Within DFT (r2SCAN), AlCu4Sc (space group No. 65) is found to have a bulk modulus K of 127 GPa.
Within DFT (r2SCAN), TiPt2Si (space group No. 63) is found to have a bulk modulus K of 220 GPa.